Simulation summary

V$_4$TiZrSi$_{12}$ (space group P2, monoclinic), +2.25% shear strain between [100] and [010] by vdW-DF-cx → electronic density of states near the Fermi level (within about 0.4 eV) 0.369 states/eV per atom, strain energy 2.462 meV/atom, tangential stress 2.615 GPa
MnSeTe (space group P2$_1$/c, monoclinic) by GGA-PBEsol → electronic density of states near the Fermi level (within about 0.4 eV) 0.684 states/eV per atom, spin polarization near the Fermi level 7.81 %, largest on-site spin moment 3.137 μ_B
VHfN$_2$ (space group P4/mmm, tetragonal), no spin by DFT-LDA → electronic density of states near the Fermi level (within about 0.4 eV) 0.753 states/eV per atom
NbZrHf$_2$O$_8$ (space group Pmm2, orthorhombic) by GGA-PBEsol (remark: doubtful) → electronic density of states near the Fermi level (within about 0.4 eV) 0.255 states/eV per atom
Zn$_2$Ge$_3$Cu$_3$O$_8$ (space group P4mm, tetragonal) by DFT-LDA (remark: doubtful: it relaxed to a cell whose proportions differ from the given one's by over 8%) → electronic density of states near the Fermi level (within about 0.4 eV) 0.301 states/eV per atom, largest on-site spin moment 0.000 μ_B
TiVO4 (space group P-421m), +1.5% biaxial strain in the (001) plane, other dimensions held by GGA-PBEsol → electronic density of states near the Fermi level (within about 0.4 eV) 0.401 states/eV per atom, spin polarization near the Fermi level 81.84 %, largest on-site spin moment 0.930 μ_B, ⟨σ$_∥$⟩ (tension positive) 6.917 GPa
VNbMo2O10 (space group P4mm), +1.2% shear strain between [001] and [100] by r²SCAN → electronic density of states near the Fermi level (within about 0.4 eV) 0.202 states/eV per atom, spin polarization near the Fermi level -27.66 %, largest on-site spin moment 0.800 μ_B
Fe$_3$Li$_2$TeO$_8$ (space group P6$_3$mc, hexagonal), at 1.5 GPa by GGA-PBE → electronic density of states near the Fermi level (within about 0.4 eV) 0.534 states/eV per atom, spin polarization near the Fermi level -32.99 %, largest on-site spin moment 3.675 μ_B
Cu$_3$Ba$_2$LuO$_6$ (space group P4/mmm, tetragonal) by DFT-LDA (remark: doubtful) → electronic density of states near the Fermi level (within about 0.4 eV) 0.226 states/eV per atom
Sc$_7$Cl$_{10}$ (space group C2/m, monoclinic) by GGA-PBEsol → electronic density of states near the Fermi level (within about 0.4 eV) 0.571 states/eV per atom
Pt$_4$MoTaSi$_6$ (space group Pm, monoclinic), +1.6% uniaxial strain along [001], other dimensions held by GGA-PBE → electronic density of states near the Fermi level (within about 0.4 eV) 0.242 states/eV per atom, strain energy 3.761 meV/atom, σ$_{uniaxial}$ (tensile > 0) 4.856 GPa
VMoW$_2$S$_8$ (space group Pmm2, orthorhombic), -3% biaxial strain in the (010) plane, other dimensions held by optB88-vdW → electronic density of states near the Fermi level (within about 0.4 eV) 0.245 states/eV per atom
HgBi2O6 (space group P42/mnm) by revTPSS (remark: doubtful) → electronic density of states near the Fermi level (within about 0.4 eV) 0.221 states/eV per atom
VNbN$_2$ (space group Pmmn, orthorhombic) by GGA-PBE → electronic density of states near the Fermi level (within about 0.4 eV) 0.305 states/eV per atom, energy relative to the P-6m2 ordering -25.81 meV/atom
MoSeTe (space group Pm, monoclinic) by r2SCAN+rVV10 → electronic density of states near the Fermi level (within about 0.4 eV) 0.323 states/eV per atom
Ni7Al2Ge2 (space group P-6m2), -1.5% biaxial strain in the (0001) plane by GGA-PBE → electronic density of states near the Fermi level (within about 0.4 eV) 0.500 states/eV per atom